Fe13Si2 [C2/m, monoclinic]; SevenNet-l3i5 (machine-learned potential); bulk elastic modulus 169 GPa
IrInO4(001) [P2/c, monoclinic], film thickness 5.3 Å; HISS+SOC (remark: doubtful); conduction band minimum below the vacuum level 5.44 eV
trigonal barium disilicide, neutral K_i defect, periodic cell with 54 atoms; hybrid DFT (HSE06) (remark: doubtful: the cells may differ in a second way, such as a distortion that only some of them made, so their differences needn't come from the stated change); average DOS within approximately ±0.4 eV of the Fermi level 0.256 states/eV per atom
PtNi2Cu3(11-20) [P-6m2, hexagonal], film thickness 5.2 Å; hybrid DFT (HSE06); average DOS within approximately ±0.2 eV of the Fermi level 0.223 states/eV per atom; spin polarisation near the Fermi level -11.09 %; maximum site-projected spin moment 1.040 μB
TaPtAl [F-43m, cubic]; PET-OMat-S (machine-learned potential); E_form -0.69 eV per atom
MgFeAlO4 [Imma, orthorhombic], N_O defect (next to 2 Al, 1 Fe and 1 Mg), 1-in-16 replacement; GW (G0W0@r2SCAN); computed maximum gap around the Fermi energy 1.893 eV; computed occupied-unoccupied gap 1.893 eV
Au2SnBi(11-20) [P-6m2, hexagonal], film thickness 6.7 Å; HISS; computed band-gap energy 0.00 eV
PZT 50/50 [R3m, rhombohedral], In_Pb defect (site 2 of 2), 1-in-8 replacement; hybrid DFT (HSE06); energy of substitution 1.12 eV
CaAg4Zn2 [I4/mmm, tetragonal]; vdW-DF-cx; average DOS within approximately ±0.2 eV of the Fermi level 0.340 states/eV per atom
CaPt2GeSi [P4/nmm], (100) surface, 6.4 Å film; r2SCAN+SOC; computed band-gap energy 0.00 eV
Mg2AlTaN4 [Pmn21], C substituting for N (site 3 of 3), 1 in 16; r2SCAN0 (remark: doubtful); computed maximum gap around the Fermi energy 2.733 eV
Sr2Rh4CuSb3 [P-4m2, tetragonal]; DFT (PBEsol) (remark: doubtful: it relaxed to a cell whose proportions differ from the given one's by over 8%); average DOS within approximately ±0.4 eV of the Fermi level 0.613 states/eV per atom
Cs2SnHgBr6 [R-3, rhombohedral]; DFT (r2SCAN) (remark: doubtful); CBM effective mass 0.18 m0
ordered Hf0.5Zr0.5C [P3m1, trigonal], Ti_Zr defect (site 2 of 3), 1-in-9 replacement; r2SCAN+rVV10; average DOS within approximately ±0.4 eV of the Fermi level 0.132 states/eV per atom
Mn2NiO8 [P-3]; DFT (r2SCAN); computed band-gap energy 0.97 eV
FrAlGe [P4/nmm], (100) surface, 10.8 Å film; DFT (r2SCAN) (remark: doubtful: the average over energy may be far from the value at the Fermi level itself, and can even change the other way); average DOS within approximately ±0.2 eV of the Fermi level 0.161 states/eV per atom
Ga6PAs5 [P31m, trigonal], S_As defect (site 2 of 2), 1-in-15 replacement; SevenNet-0 (machine-learned potential); energy of substitution -0.34 eV
Zr4CuC2N(11-20) [R-3m, rhombohedral], film thickness 6.6 Å; DFT (PBEsol); surface formation energy 2.60 J m-2
strontium pyrophosphate [C2/m, monoclinic]; DFT (PBEsol) (remark: without LO-TO splitting); maximum zone-center phonon frequency (no LO-TO splitting) 1074 1/cm
FrCuCl3 [C2/c, monoclinic], O_Cl defect (5-fold site), 1-in-18 replacement; DFT (r2SCAN); a-axis lattice constant 7.404 Å; b-axis lattice constant 12.65 Å; unit-cell edge length c 6.120 Å; d_avg (doped site to nearest atom) 1.820 Å; atomic volume change ΔΩ/Ω_0 -0.512 %
TlFeBr3 [Pnma], (001) surface, 15.1 Å film; DFT (PBEsol); surface formation energy 0.12 J m-2
Ga3Al2N3P2 [R3m, rhombohedral]; r2SCAN+SOC; average DOS within approximately ±0.2 eV of the Fermi level 0.059 states/eV per atom
hcp silver, Zr_Ag defect, 1-in-36 replacement; DFT (r2SCAN); a-axis lattice constant 2.913 Å; unit-cell edge length c 4.757 Å; ⟨d_NN⟩ (dopant site, 12-fold coordination) 2.930 Å; atomic volume change ΔΩ/Ω_0 0.698 %
TaW3S2Se6 [Pm, monoclinic], I_Se defect (site 5 of 6), 1-in-12 replacement; rVV10; average DOS within approximately ±0.4 eV of the Fermi level 0.350 states/eV per atom